{"compound": "wurtzite-derived Zn2PN3", "system": "uniaxially strained by -2.4% along [100]", "method": "PET-OMAD-S (machine-learned potential)", "strain energy [meV per atom]": 4.788, "σ_uniaxial (tensile > 0) [GPa]": -6.268}
{"compound": "Cu3PSe4", "space_group": "Pmn2_1", "system": "-3% (001) biaxial strain, out-of-plane dimension fixed", "method": "r²SCAN", "remark": "doubtful", "strain energy [meV per atom]": 21.45}
{"compound": "KNaTa2O6 (potassium sodium tantalum oxide)", "space_group": "Amm2", "system": "+4.5% (001) biaxial strain, out-of-plane dimension fixed", "method": "MACE-MPA-0 (machine-learned potential)", "strain energy [meV per atom]": 56.47, "average in-plane normal stress (+ tensile, − compressive) [GPa]": 13.76}
{"compound": "RhAu8 intermetallic", "space_group": "I4/mmm", "system": "uniaxially strained by +1.5% along [001]", "method": "PET-OMat-S (machine-learned potential)", "strain energy [meV per atom]": 0.296, "σ_uniaxial (tensile > 0) [GPa]": 0.388}
{"compound": "Sc4Pt3Zn intermetallic", "space_group": "P4/mmm", "system": "(001) biaxial strain, ε = -1.6%", "method": "GGA-PBEsol", "remark": "doubtful", "strain energy [meV per atom]": 5.706}
{"compound": "Mo3RuCN", "space_group": "Imm2", "system": "uniaxially strained by +1% along [100]", "method": "r²SCAN", "strain energy [meV per atom]": 1.672, "σ_uniaxial (tensile > 0) [GPa]": 4.554}
{"compound": "LiIr2AgO6 (lithium iridium silver oxide)", "space_group": "R3", "system": "uniaxially strained by -1% along [11-20]", "method": "MACE-MPA-0 (machine-learned potential)", "strain energy [meV per atom]": 0.456, "σ_uniaxial (tensile > 0) [GPa]": -1.323}
{"compound": "KInS2 (potassium indium sulfide)", "space_group": "Pna2_1", "system": "+2% (100) biaxial strain, out-of-plane dimension fixed", "method": "r²SCAN", "strain energy [meV per atom]": 5.145, "average in-plane normal stress (+ tensile, − compressive) [GPa]": 1.450}
{"compound": "Cd5S3Te2", "space_group": "Imm2", "system": "+1.5% (010) biaxial strain, out-of-plane dimension fixed", "method": "Stillinger-Weber (force field)", "strain energy [meV per atom]": 4.697, "average in-plane normal stress (+ tensile, − compressive) [GPa]": 1.738}
{"compound": "Cd7Se3Te4", "space_group": "R3m", "system": "[1-100], [0001] shear strain component = +3.6%", "method": "GGA-PBEsol", "strain energy [meV per atom]": 1.620, "τ_shear [GPa]": 0.458}
{"compound": "MnTeS2", "space_group": "R-3m", "system": "+2% biaxial strain in the (0001) plane, other dimensions held", "method": "LDA", "strain energy [meV per atom]": 9.430, "average in-plane normal stress (+ tensile, − compressive) [GPa]": 3.753}
{"compound": "Y3NbO7 (yttrium niobium oxide)", "space_group": "Cmcm", "system": "(001) biaxial strain, ε = +0.8%", "method": "PET-OMAD-S (machine-learned potential)", "strain energy [meV per atom]": 1.419, "average in-plane normal stress (+ tensile, − compressive) [GPa]": 2.176}